First-principles data

## FeAl(BO3)2 (space group R-3, #148)
r2SCAN+U results
max. atomic moment: 4.09 μB
μ0M: 0.00 T
energy of the lowest non-ferromagnetic order relative to the ferromagnetic state: -2 meV per magnetic atom

## MgFe2PtO6 (space group R3, #146)
r2SCAN+U results
max. atomic moment: 3.94 μB
μ0M: 0.00 T
energy of the lowest non-ferromagnetic order relative to the ferromagnetic state: -142 meV per magnetic atom

## Gd2Hf4O11 (space group Cm, #8)
r²SCAN results
max. atomic moment: 6.83 μB
μ0M: 0.00 T
energy of the lowest non-ferromagnetic order relative to the ferromagnetic state: -1 meV per magnetic atom

## ReF4 (space group I4/mmm, #139)
optB86b-vdW results
max. atomic moment: 1.26 μB
μ0M: 0.00 T
energy of the lowest non-ferromagnetic order relative to the ferromagnetic state: -168 meV per magnetic atom

## CuVF5 (space group C2/c)
r²SCAN results
max. atomic moment: 1.34 μB
μ0M: 0.00 T
energy of the lowest non-ferromagnetic order relative to the ferromagnetic state: -100 meV per magnetic atom

## SrYMgFeO6 (space group Pc, #7)
r²SCAN results
max. atomic moment: 2.36 μB
μ0M: 0.00 T
energy of the lowest non-ferromagnetic order relative to the ferromagnetic state: -11 meV per magnetic atom

## Cs4Ni3O5(O2) (space group C2/m)
r2SCAN+U results
remark: the magnetic order is undecided
max. atomic moment: 0.81 μB
μ0M: 0.07 T
energy of the lowest non-ferromagnetic order relative to the ferromagnetic state: 0.0 meV per magnetic atom

## HfI (space group P4/nmm)
r2SCAN+D4 results
max. atomic moment: 0.30 μB
μ0M: 0.00 T
magnitude of the spin polarization at the Fermi level: 0.00 %
energy of the lowest non-ferromagnetic order relative to the ferromagnetic state: -19 meV per magnetic atom

## PbLuMn2Te8 (space group P4mm, #99)
GGA-PBEsol results
max. atomic moment: 3.67 μB
μ0M: 0.00 T
magnitude of the spin polarization at the Fermi level: 0.00 %
energy of the lowest non-ferromagnetic order relative to the ferromagnetic state: -490 meV per magnetic atom

## Ti6PtPb (space group Pm-3, #200)
r²SCAN results
remark: the magnetic order is undecided
max. atomic moment: 0.22 μB
μ0M: 0.00 T
magnitude of the spin polarization at the Fermi level: 0.00 %
energy of the lowest non-ferromagnetic order relative to the ferromagnetic state: -1 meV per magnetic atom

## Ba3Ir2O9 (space group P63/mmc)
r²SCAN results
remark: the magnetic order is undecided
max. atomic moment: 0.95 μB
μ0M: 0.00 T

## Ca2CuWO6 (space group P-1)
r2SCAN+U results
max. atomic moment: 0.72 μB
μ0M: 0.00 T
energy of the lowest non-ferromagnetic order relative to the ferromagnetic state: -10 meV per magnetic atom

## cubic perovskite BaMoO3
r²SCAN results
max. atomic moment: 0.82 μB
μ0M: 0.00 T
magnitude of the spin polarization at the Fermi level: 0.00 %
energy of the lowest non-ferromagnetic order relative to the ferromagnetic state: -112 meV per magnetic atom

## Cs4FeSbO6 (space group Amm2, #38)
r2SCAN+U results
max. atomic moment: 3.70 μB
μ0M: 0.00 T
energy of the lowest non-ferromagnetic order relative to the ferromagnetic state: -8 meV per magnetic atom

## CuO (space group C2/c)
r2SCAN+U results
max. atomic moment: 0.63 μB
μ0M: 0.00 T
energy of the lowest non-ferromagnetic order relative to the ferromagnetic state: -44 meV per magnetic atom
experiment: CuO (phase not stated): ordered moment = 0.68 μB (for Cu, very low temperature)

## Cr2Te2Se (space group P63/mmc, #194)
r2SCAN+rVV10 results
max. atomic moment: 3.10 μB
μ0M: 0.00 T
energy of the lowest non-ferromagnetic order relative to the ferromagnetic state: -26 meV per magnetic atom

## FeTi2NbO8 (space group Amm2, #38)
r2SCAN+U results
max. atomic moment: 4.02 μB
μ0M: 0.00 T
energy of the lowest non-ferromagnetic order relative to the ferromagnetic state: -8 meV per magnetic atom

## ZnNi2O3 (space group P-3m1, #164)
r²SCAN results
max. atomic moment: 1.60 μB
μ0M: 0.00 T
energy of the lowest non-ferromagnetic order relative to the ferromagnetic state: -90 meV per magnetic atom

## SmNiO3 (space group R-3c, #167)
r²SCAN results
remark: 4f moments left out
max. atomic moment: 0.96 μB
μ0M: 0.22 T
magnitude of the spin polarization at the Fermi level: 100 %
energy of the lowest non-ferromagnetic order relative to the ferromagnetic state: 17 meV per magnetic atom

## Sr6V5ReO18 (space group P4/mmm, #123)
r²SCAN results
remark: the magnetic order is undecided
max. atomic moment: 0.82 μB
μ0M: 0.00 T
magnitude of the spin polarization at the Fermi level: 0.00 %

## Sr2YN2 (space group Pmmn, #59)
r²SCAN results
remark: the magnetic order is undecided
max. atomic moment: 0.02 μB
μ0M: 0.03 T
magnitude of the spin polarization at the Fermi level: 16 %

## Fe2CrTi2O8 (space group Pc, #7)
r2SCAN+U results
remark: the magnetic order is undecided
max. atomic moment: 3.92 μB
μ0M: 0.26 T
energy of the lowest non-ferromagnetic order relative to the ferromagnetic state: -64 meV per magnetic atom

## V2Mo2Fe2Si5 (space group Ibam, #72)
r²SCAN results
max. atomic moment: 2.20 μB
μ0M: 0.00 T
magnitude of the spin polarization at the Fermi level: 0.00 %
energy of the lowest non-ferromagnetic order relative to the ferromagnetic state: -45 meV per magnetic atom

## TiMnCo4Zn2 (space group P4/mmm)
GGA-PBEsol results
max. atomic moment: 2.39 μB
μ0M: 0.42 T
magnitude of the spin polarization at the Fermi level: 75 %
energy of the lowest non-ferromagnetic order relative to the ferromagnetic state: 15 meV per magnetic atom